* Sr2Rh3Sb4 (110) [No. 69], 10.3-Å-thick slab: PBEsol E_surf 1.01 J/m²
* Cu2HgGeSSe3 (010) [No. 8], 12.1-Å-thick slab: HSE06 calculated E_gap 1.25 eV
* HfZr4TiN6 [No. 156]: HSE06 density of states N(E) averaged over approximately EF ± 0.4 eV 0.281 states/eV per atom
* VMnGa (110) [No. 107], 12.6-Å-thick slab: PBEsol average nearest-neighbor distance ⟨dNN⟩ 2.369 angstrom, slab thickness between the outermost nuclei 11.07 angstrom, minimum interatomic distance 2.173 angstrom
* Ca2AgCu2 [No. 15]: PBEsol density of states N(E) averaged over approximately EF ± 0.2 eV 0.442 states/eV per atom, GH 19.98 GPa, E_VRH 53.45 GPa, ν (Hill average) 0.338, vL (polycrystal) 4.001 km/s, polycrystalline transverse sound velocity 1.981 km/s
* CaTlI3 [P21/m], sheet, 3 layers: rVV10 directional harmonic mean hole mass ⟨1/mh*⟩⁻¹ 1.377 mₑ
* In3Al2P4Sb [No. 160]: r²SCAN directional harmonic mean hole mass ⟨1/mh*⟩⁻¹ 0.267 mₑ
* Sr2AuZn4Sn3 [C222]: r²SCAN density of states N(E) averaged over approximately EF ± 0.4 eV 0.305 states/eV per atom
* La4NP2Bi [Cmcm], neutral P vacancy, 32-atom cell: r²SCAN avg. 1NN radial relaxation around the defect (+ outward, − inward) 0.034 angstrom, largest host-atom relaxation distance 0.344 angstrom
* RhZnSn [F-43m]: LDA (remark: doubtful: it includes the strain energy of another functional's geometry) ΔEf -0.30 eV per atom
* V10Mo [C2/m], (100) surface, 10.6 Å film: HSE06 density of states N(E) averaged over approximately EF ± 0.2 eV 0.884 states/eV per atom
* V6RuPd [No. 200], neutral Pd vacancy, pure-element reservoirs, 32-atom supercell: r²SCAN E_f 4.19 eV
* rhombohedral CrCl3 [No. 148], two-dimensional (2D) nanosheet, number of layers: 1: r²SCAN directional harmonic mean hole mass ⟨1/mh*⟩⁻¹ 3.021 mₑ, largest local magnetic moment (spin contribution) 2.956 μB
* CoSn2 [No. 140], Zr-on-Co substitution, site fraction 1/8: TASK density of states N(E) averaged over approximately EF ± 0.4 eV 0.543 states/eV per atom
* CuCd6InO8 [No. 111], Na-on-Cd substitution (site 3 of 3), site fraction 1/12: PBEsol ΔE_sub -0.49 eV
* HfTiIr4Zn2 [No. 123]: optB88-vdW (remark: doubtful) density of states N(E) averaged over approximately EF ± 0.4 eV 0.225 states/eV per atom
* Hf2Pt3S7Se3 [Cm], sheet, 2 layers: r²SCAN+rVV10 (remark: doubtful) ionization potential 5.71 eV
* Sr4In8O15N [No. 6]: MS-B86bl largest local magnetic moment (spin contribution) 0.546 μB
* AcTlI, neutral I vacancy in a sheet, supercell of 24 atoms: HISS (remark: doubtful) ionization potential 3.75 eV
* ScZrZn3 [Cmcm], (001) surface, 8.5 Å film: PBEsol work function Φ 4.10 eV
* Nb3Ir [No. 223], Si-on-Ir substitution, 25% Si-doped: SCAN density of states N(E) averaged over approximately EF ± 0.4 eV 0.783 states/eV per atom
* Zr3S2Te4 [No. 156], Nb-on-Zr substitution (site 2 of 3), site fraction 1/12: rev-vdW-DF2 (remark: doubtful: it includes the strain energy of another functional's geometry) ΔE_sub 1.58 eV
* MgYSc2O [P4/mmm], neutral Mg-on-Y antisite, 30-atom cell, from the pure elements: HSE06 (remark: doubtful: it includes the strain energy of another functional's geometry) E_f 0.97 eV
* CaPdAu [No. 12], Cu-on-Au substitution, site fraction 1/12: r²SCAN ΔE_sub 0.66 eV